DFT results

DFT-PBEsol predicts that an In-on-Al substitution (In_Al) (site 6 of 10) in AgAl5 [P3m1, No. 156] (sublattice concentration 1/40) has a density of states within about 0.4 eV of the Fermi level of 0.378 states/eV per atom.

r2SCAN+rVV10 predicts that BaNi3(11-20) surface [R-3m, No. 166] (6.1 Å slab) has a density of states within about 0.2 eV of the Fermi level of 0.710 states/eV per atom, a spin polarisation near the Fermi level of -42.04 % and a largest spin moment on one atom of 0.769 μB.

DFT-r2SCAN predicts that Au5ScY4(110) surface [P4/mmm, No. 123] (4.9 Å slab) has a work function of 3.41 eV.

PET-MAD-S 1.6 (machine-learned potential) predicts that half-Heusler HfPbPt has a volume of 22.2 Å³ per atom.

AM05 gives a Hg-on-Ag substitution (Hg_Ag) (5-fold site) in Ag6O8SSi [I41/amd, No. 141] (sublattice concentration 1/12) (remark: doubtful: it includes the strain energy of another functional's geometry) a substitution energy of 0.07 eV.

DFT-PBEsol gives IrNi5Pt4 [P4/mmm, No. 123] a net moment of 0.25 μB per atom.

DFT (LDA) gives a neutral C interstitial (C_i) in Au6InSn3 [Cmc21, No. 36] (40-atom cell, μi = μi(pure element)) (remark: doubtful: it includes the strain energy of another functional's geometry) a defect formation energy of 3.54 eV.

DFT-HSE06 gives Ge7Ta10 [P-31m, No. 162] a density of states within about 0.4 eV of the Fermi level of 0.375 states/eV per atom.

SevenNet-l3i5 (machine-learned potential) predicts that InOPZn [Pmc21, No. 26] has a bulk modulus of 76 GPa.

DFT-HSE06 gives a neutral Ba-site vacancy (V_Ba) in BaHgKSb [F-43m, No. 216] (32-atom cell, μi = μi(pure element)) (remark: doubtful: it includes the strain energy of another functional's geometry) a defect formation energy of 3.33 eV.

DFT-r2SCAN predicts that the (10-10) surface of PbSnS2 [P-3m1] (11.9 Å film) has a mean distance to the nearest neighbour of 2.685 Å, a distance between the film's outermost nuclei of 11.60 Å and a shortest distance between two atoms of 2.609 Å.

DFT-HSE06 predicts that BeCd3Se4 [P-43m] has an energy of formation of -0.76 eV per atom.

DFT-PBEsol predicts that a La-on-U substitution (La_U) in B2CRh2U [I4/mmm, No. 139] (La doping level: 11.1%) has a density of states within about 0.4 eV of the Fermi level of 0.971 states/eV per atom, a spin polarisation near the Fermi level of 58.65 %, a net spin moment of the cell of 14.59 μB and a largest spin moment on one atom of 1.590 μB.

DFT-r2SCAN gives InNbTa(100) surface [I4mm, No. 107] (6.9 Å slab) a surface energy of 2.30 J/m².

SG4 predicts that the (001) surface of Pt7Ag4 [C2/m] (6.7 Å film) has a calculated band gap of 0.00 eV.

DFT-r2SCAN predicts that a neutral O-site vacancy (V_O) in LaMn7O12 [Im-3, No. 204] (40-atom cell, μi = μi(pure element)) has a defect formation energy of 4.27 eV.

DFT-r2SCAN gives Cr8BC3 [P422] a calculated band gap of 0.00 eV.

DFT-r2SCAN predicts that NbSi6Ti2 [C222, No. 21] has a density of states within about 0.4 eV of the Fermi level of 0.305 states/eV per atom.

AM05 gives neutral interstitial As (As_i) in AsCsZn [P-6m2, No. 187] (36-atom cell, μi = μi(pure element)) (remark: doubtful: it includes the strain energy of another functional's geometry) a defect formation energy of 1.05 eV.

WC gives a sheet of NbS2Br2 an electron affinity of 4.01 eV.

DFT-HSE06 predicts that N6PSbZn4 [Cm, No. 8] has a mean electron mass of 0.25 electron masses.

DFT-r2SCAN predicts that V4W5(110) surface [I4/mmm, No. 139] (13.0 Å slab) has a surface energy of 3.18 J/m².

DFT-PBEsol predicts that Co3FePt(010) surface [P21/m, No. 11] (7.2 Å slab) has a density of states within about 0.2 eV of the Fermi level of 1.046 states/eV per atom, a spin polarisation near the Fermi level of -71.11 % and a largest spin moment on one atom of 2.953 μB.

HSE12s predicts that a neutral P-on-As antisite defect (P_As) (site 1 of 2) in As3Nb8P5 [Cmm2, No. 35] (32 atoms per supercell) has a density of states within about 0.4 eV of the Fermi level of 0.173 states/eV per atom.